First-principles data

Calculations on a Si vacancy near the SiO2/4H-SiC(1-100) interface (3-C, 1-O bonded site in 4H-SiC, 1.1 Å from interface 2) with HSE06 (remark: one site in one model; the defect moves or rebonds away from this site; this method missed its lab check) yield a vertical (+1 → 0) level relative to the valence band maximum of 4H-SiC of 2.37 eV, an E_rel (q: +1 → 0, after the vertical transition) of 0.57 eV, a vertical (0 → +1) level relative to the valence band maximum of 4H-SiC of 1.26 eV, an E_rel (q: 0 → +1, after the vertical transition) of 0.54 eV and a ΔQ = (Σ m_i ΔR_i²)^½ between charge states +1 and 0 of 1.8 amu^½ Å.